Simulation summary

According to HISS, an oxygen–silicon divacancy in quartz (silicon(IV) oxide) (space group P3₂21) (net spin 0 μB at charge 0 and 1 μB at charge -1, in a metastable form at charge -1) (remark: a lower electronic state was found; one vibration describes it poorly; such values missed their lab check) has a HR factor, q = 0, starting at the q = -1 geometry of 93, a 1D effective phonon energy ħΩ, charge 0, 0/-1 CCD of 43 meV, a HR factor, q = -1, starting at the q = 0 geometry of 320 and a 1D effective phonon energy ħΩ, charge -1, 0/-1 CCD of 14 meV.
According to HSE06-D3(BJ) on r2SCAN+rVV10 geometries, one HF molecule on free-standing graphene with a six-atom hole (one ring) whose 6 rim atoms each carry one H (remark: r2SCAN+rVV10 missed its lab check on the few such cases measured; partly strain, at r2SCAN+rVV10's lattice constant) has a transition-state energy ETS for crossing the membrane, relative to the free gas of 0.82 eV and an activation energy for permeation from the physisorbed state of 0.99 eV.
According to HSE06, interstitial Au in diamond cubic Si (space group Fd-3m) (net spin 1 μB at charge 0 and 0 μB at charge -1, in a metastable form at charge -1) (remark: one charge is never the lowest (negative U)) has a configuration coordinate displacement ΔQ for the 0/-1 transition of 0.24 amu^½ Å and a largest atomic displacement between the 0 and -1 charge states of 0.01 Å.
According to r2SCAN+rVV10, wurtzite GaN with B on 16.7% of the cation sites ((0001) film at 0% biaxial strain, one quasi-random Ga40B8N48 cell) has an effective coordination of Ga atoms of 4.0, a mean bond length around Ga of 1.934 Å, an effective coordination of B atoms of 3.8, a mean bond length around B of 1.624 Å, an effective coordination of N atoms of 3.4 and a mean bond length around N of 1.828 Å.
At the r2SCAN+rVV10 level, tetragonal-phase HfO₂ with space group P42/nmc (clamped to the polar phase's (011) plane at +2% biaxial strain, in its own lowest orientation) (remark: not checked against measurements; the tetragonal cell is distorted, and is tetragonal only on average) shows a shortest axis of the pseudocubic unit cell of 5.034 Å, a median of the three pseudocubic lattice parameters of 5.034 Å and a longest cell edge in the pseudocubic setting of 5.336 Å.
According to rev-vdW-DF2, CoH(PF₃)₂(ads) → CoH(PF₃)(ads) + PF₃(ads) on CoSi₂(111) with Si termination has a dTS(Co-P), breaking bond of 2.61 Å, an absolute value of the transition-state imaginary frequency, frozen slab of 67 cm^-1, a net adsorbate charge at the transition state from Bader analysis of -0.64 e and a ΔZPE‡ (forward) of -0.01 eV.
According to rev-vdW-DF2, H₂ dissociation (H₂* → 2 H*) on Rh(111) with 3.0 preadsorbed PF₃ per nm² (1.01 nm² cell) (remark: not checked against measurements; it may split as it lands) has a ΔrE for separately adsorbed species of -0.55 eV.
At the HSE06 ΔSCF level, an N atom (bonded to 3 Si at 1.65 to 1.71 Å; 4.5 Å into the amorphous Si3N4 from the interface) in a stack of amorphous Al₂O₃ on an amorphous Si₃N₄ substrate (remark: atoms' shifts narrowly missed their lab check; one small model of the interface) shows a core-level shift (CLS) of N 1s from its mean binding energy at interior sites of the amorphous Si₃N₄ of -0.75 eV.
At the LDA level, tetragonal Hf₀.₅Zr₀.₅O₂ in P42/nmc with La at 12.5% and Ce at 6.25% of the cation sites and O vacancies at 3.12% of the O sites for charge neutrality (stress-free, one quasi-random Hf13Zr13La4Ce2O62 cell) (remark: not checked against measurements; the tetragonal cell is distorted, and is tetragonal only on average) shows a shortest axis of the pseudocubic unit cell of 5.126 Å, a median of the three pseudocubic lattice parameters of 5.131 Å and a longest cell edge in the pseudocubic setting of 5.139 Å.
At the HISS level, a Mg dopant on a Ga site in beta-gallium sesquioxide (space group C2/m) (on the Ga site with 6 O neighbours at a mean 2.00 Å, net spin 1 μB at charge 0 and 0 μB at charge -1) (remark: this level is far from its measurements; such values missed their lab check) shows a ΔE_rel at q = 0, initial geometry q = -1 of 1.37 eV, a HR factor, q = 0, starting at the q = -1 geometry of 36, a 1D effective phonon energy ħΩ, charge 0, 0/-1 CCD of 33 meV, a ΔE_rel at q = -1, initial geometry q = 0 of 1.54 eV, a HR factor, q = -1, starting at the q = 0 geometry of 36 and a 1D effective phonon energy ħΩ, charge -1, 0/-1 CCD of 38 meV.
At the ωB97M-V//ωB97X-D3(BJ) level, the AlCl₂ + SiH₃Cl abstraction channel of the gas-phase AlCl₃ + SiH₃ reaction (remark: this method missed its lab check on activation energies; the saddle lies below the separated products) shows a doublet TS enthalpy relative to isolated reactants (T = 298 K) of 26.7 kJ/mol.
According to PBEsol + Landauer transport, the CsCl-type RuAl(110) / CsCl-type RhAl(110) junction (listed from the bottom up, strained by up to 0.1%, close-packed rows parallel) (remark: the same calculation in r2SCAN missed its lab check on sharp joins of pure metals; an idealized interface) has a RA product of 2.68 fΩ m², an average reflection probability for electrons incident from the lower RuAl of 82.6 %, a ⟨R⟩ from the top RhAl side of 43.6 % and an area-normalised Landauer conductance, G/A of 0.2357 ×10¹⁵ S/m².
According to PBE0-D3(BJ)//ωB97X-D3(BJ), the gas-phase ion-pair formation e⁻ + FeCp(CO) → FeCp⁻ + CO⁺ + e⁻ (remark: not checked against measurements) has a thermodynamic energy threshold E_thr at 0 K of 15.15 eV.
At the r2SCAN ΔSCF level, an O atom (neighbours Ga at 1.86 Å (which has 4 O), Zn at 1.97 Å (3 O), In at 2.06 Å (5 O); 2.23 Å from the defect) at an O vacancy (charge 0; the missing O was bonded to 2 Ga and 1 Zn; nearest metals In at 2.1 Å, Zn at 2.1 Å, Ga at 2.2 Å, Ga at 2.9 Å and In at 3.2 Å) in amorphous InGaZnO4 (remark: not checked against measurements; a learned potential made the glass) shows a core-electron binding energy shift ΔCEBE of O 1s from the O mean in the defect-free film of 0.13 eV.
At the LAK on r2SCAN geometries level, an O atom (bonded to 4 In; 2.65 Å from the defect) at an O vacancy holding one H (charge -1; as H on metal; the missing O was bonded to 4 In; nearest metals Ga at 1.7 Å, In at 1.7 Å, In at 1.8 Å, In at 3.2 Å and Zn at 3.6 Å) in amorphous mixed oxide of indium, gallium and zinc in the atomic proportions 4:1:1 (remark: such values missed their lab check; a learned potential made the glass; it may ionize in a larger cell; metals trap two of the electrons, and in HSE06 such forms are almost never as stable as charge +1) shows a C_Q(¹⁷O) of -1.52 MHz.
At the RPBE level, the Σ3 (111)[11̄0] symmetric tilt CSL boundary in CsCl-type RhAl with Rh substituted by W (one solute atom per 0.61 nm²) (remark: not checked against measurements; the fracture surfaces are metastable) shows a Rice-Wang strengthening energy per solute atom (positive = strengthening, negative = embrittling), solute left at its as-cleaved site of 0.88 eV.
At the RPBE//r2SCAN+rVV10 level, the ligand transfer F* + Ga(CH3)3 → CH3* + GaF(CH3)2, which hands CH3 to a top Al atom (originally bonded to 3 O and 3 F) on fluorinated α-Al2O3(0001), with 15.3 F per nm² (1.37 nm² cell) (remark: not checked against measurements) shows a reactant adsorption energy before reaction (negative means binding) of 0.24 eV.
At the ωB97M-V//ωB97X-D3(BJ) level, O⁺ fragment ion production via e⁻ + IrOBr₃ → IrBr₃ + O⁺ + 2e⁻ in the gas phase (remark: not checked against measurements) shows a thermodynamic energy threshold E_thr at 0 K of 17.59 eV.
According to r2SCAN, Sc3NiSi3 (space group C2/m) (r2SCAN structure, axes b < a < c) has a ⟨vF⟩ of 3.07 ×10⁵ m/s.
At the r2SCAN+rVV10//rev-vdW-DF2 level, CH₃ adsorbed on a (110) molybdenum surface already carrying 5.3 CH₃ per square nanometer (1.12 nm² cell) (remark: the same calculation in rev-vdW-DF2 missed its lab check on clean surfaces) shows an E_ads (negative if bound) of -1.81 eV and a change in adsorption energy relative to the clean surface (positive = weaker binding) of 0.84 eV.
According to PBEsol on rescaled r2SCAN geometries, I bound to the N vacancy in titanium(III) nitride (space group Fm3̄m) (I next to 6 Ti and 12 N, including the vacancy's formation, I taken from I2 gas, removed N referred to the pure element) (remark: not checked against measurements; the small cell strains the trapped impurity, raising its energy) has a solution energy without ZPE correction of 10.80 eV and a zero-point-corrected dissolution energy (zero-point term from r²SCAN) of 10.84 eV.
According to LDA, zinc-blende-type Ga₀.₇₅Sc₀.₂₅N alloyed with Al at a cation fraction of 25% (stress-free, one quasi-random Ga24Sc12Al12N48 cell) (remark: not checked against measurements) has an energy relative to the wurtzite phase of 54.7 meV per formula unit.
At the ωB97M-V/SMD//B3LYP-D4 level, aqueous-phase Si(OSiH₃)₃-Cl (before any attack on the bond shown by the dash) shows a WBI(Si–Cl_leaving) of 0.84, an IAO charge on the central Si atom of 1.79 e, a q_IAO(leaving Cl) of -0.37 e, a HOMO energy of -11.166 eV and an E_LUMO (possibly a diffuse state) of 0.632 eV.
According to harmonic transition-state theory on RPBE//rev-vdW-DF2, RuO₃* dissociation to RuO₂* + O* on C/Ru(0001) with 3.9 C atoms/nm² (1.02 nm² cell) (remark: the search may have missed a lower arrangement of the layer; any barrier to entering the layer is left out) has a log10 of the reactive uptake coefficient at 300 °C, excluding site blocking by the layer of 0.0.